Simulation summary

With r²SCAN+rVV10, we obtain for a slab model of the antipolar orthorhombic Pbca Hf0.5Zr0.5O2 (210) surface (free-standing, 8 cation layers) (indexed on a 10.0 × 5.2 × 5.1 Å cell, Hf and Zr in alternate planes, with 3 H2O taken up on each face per 73 Å² cell) (remark: not checked against measurements; sensitive to the arrangement of H) a ⟨M–O⟩ bond length of 3-coordinated O at the higher-vacuum-level termination of 2.10 angstrom, an average Bader charge of O bonded to 3 cations at the surface with the higher vacuum level of -1.31 e, a mean bond distance of OH attached to 1 cation on the side with the higher vacuum level of 1.98 angstrom, a mean q_Bader of OH bound to 1 cation (face with higher E_vac) of -0.67 e, an average bond length of 2-fold cation-coordinated OH at the termination with the higher vacuum level of 2.17 angstrom and an average partial charge (Bader) on OH attached to 2 cations on the face where the vacuum level is higher of -0.69 e. With r²SCAN+rVV10, we obtain for a free-standing (10-10) film of 10 cation layers cut from α (corundum, R-3c) Ga2O3 (indexed on a 5.0 × 5.0 × 13.4 Å cell, with 3 HF taken up on each face per 67 Å² cell) (remark: not checked against measurements) an avg. bond length of surface O (CN = 3) of 1.91 angstrom, an average Bader charge on surface O atoms bonded to 3 cations of -1.27 e, a mean cation–OH bond distance for 2-fold coordinated OH at the surface of 1.95 angstrom, an average Bader charge of surface OH bonded to 2 cations of -0.61 e, a mean cation–OH bond distance for 3-fold coordinated OH at the surface of 2.07 angstrom and an average Bader charge of surface OH bonded to 3 cations of -0.62 e.